DFT results

Compound  Symmetry  Functional  Formation enthalpy [eV per atom]
In$_{2}$ZnY  No. 123  r2SCAN meta-GGA  -0.46
BiReO4(OH)2  P1  r2SCAN meta-GGA  -1.40
TmNiC2  Amm2  r2SCAN meta-GGA  -0.47
Ag$_{2}$ZnP$_{2}$O$_{7}$ (silver zinc pyrophosphate)  No. 136  r2SCAN meta-GGA  -1.75
ZrMgY$_{2}$  No. 123  r2SCAN meta-GGA  0.01
Sn$_{2}$GaLa$_{2}$  No. 12  r2SCAN meta-GGA  -0.83
Sr2Cu3O4I2  I4/mmm  r²SCAN+U  -1.56
AlCu$_{4}$Hf  No. 216  r2SCAN meta-GGA  -0.20
Pd$_{6}$Y$_{2}$Si  No. 166  r2SCAN meta-GGA  -0.92
EuAt2  P-3m1  r²SCAN+rVV10  -1.58
UNaCsCl$_{6}$  No. 163  r²SCAN+U  -2.18
InSr$_{8}$  No. 139  r2SCAN meta-GGA  -0.07
ZnAgCa  No. 12  r2SCAN meta-GGA  -0.30
Ru$_{3}$ZrSc$_{2}$Ge$_{3}$  No. 38  r2SCAN meta-GGA  -0.85
RhBiTe  No. 31  r2SCAN meta-GGA  -0.42
C$_{8}$H$_{9}$FN$_{6}$O  No. 2  r²SCAN+rVV10  -0.26
Sc3GeN  P4/mbm  r2SCAN meta-GGA  -1.30
NiFe$_{2}$Mo  No. 123  r2SCAN meta-GGA  0.20
In$_{12}$AgCa$_{4}$  No. 229  r2SCAN meta-GGA  -0.38
Ag$_{2}$BaTe$_{2}$  No. 164  r²SCAN+rVV10  -0.88
PdRa$_{3}$NaO$_{6}$  No. 167  r2SCAN meta-GGA  -1.93
ThNaRbCl$_{6}$  No. 163  r²SCAN+rVV10  -2.41
In$_{8}$Ni$_{7}$Pr$_{4}$  No. 65  r2SCAN meta-GGA  -0.44
Cu$_{2}$BaBSe$_{4}$  No. 121  r2SCAN meta-GGA  -0.71